At the r2SCAN, for the best-conducting or the mean polarisation level, Sc5N4H (space group I4/m) (remark: above a zero of ε1 at 2.08 eV that is too damped to count) shows an energy of the lowest-lying plasmon mode for the most conducting or the mean polarization of 13.55 eV. According to DFT-r2SCAN, Ti2O3 (space group Immm) has a calculated density of 4.53 g cm⁻³, a formation energy with respect to competing phases of -20 meV atom⁻¹ and a N(E_F) of 0.39 per eV per atom. When Ti2O3 (R-3c) is measured, the density is 4.53 g/cm³ (298 K). At the r2SCAN+U level, Hf3V4O16 (space group I-42d) shows a calculated density of 5.79 g cm⁻³ and a formation energy with respect to competing phases of 61 meV atom⁻¹. At the r2SCAN+rVV10 level, Ba2BiHgO6 (space group Fm-3m) shows a signed spin polarisation of the current (majority +, minority −) of 0.00 %, an rms group velocity of electrons at the Fermi energy of 5.77 10⁵ m/s, a lowest Drude plasma frequency in any crystal direction of 3.38 eV, a product of bulk resistivity and electron mean free path of 25.1 10⁻¹⁶ Ω m², a ρλ along the best axis of 25.1 10⁻¹⁶ Ω m² and a ρ_0λ along the worst transport axis of 25.1 10⁻¹⁶ Ω m². At the DFT-r2SCAN level, the (010) face of Ba2LaGaTe3Se2 (space group Ima2) shows a specific surface energy of 0.38 J/m². At the DFT-r2SCAN level, BiWO2 (space group P2/c) (remark: the magnetic order is undecided) shows a largest site-resolved magnetic moment of 0.60 μB, a saturation magnetization of 0.00 T and an abs(P(E_F)) of 0.00 %. According to DFT-r2SCAN, AuAlO2 (space group R-3m) has a calculated density of 9.55 g cm⁻³ and a cohesive energy (E_coh) of 5.26 eV atom⁻¹. According to ensemble Monte Carlo (on r2SCAN's valleys corrected by HSE06), MgSnAsP (space group I212121) has a percentage fall in electron velocity from its maximum on doubling the field of 32 %, a maximum electron drift velocity of 1.70 10⁷ cm/s, a field required for 90% of maximum electron velocity of 12 kV/cm, an electron drift mobility in the field direction from Monte Carlo simulation of 2100 cm²/Vs, a field strength at which the electron drift velocity v_d peaks of 17 kV/cm and an average electron energy at 100 kV/cm of 0.465 eV.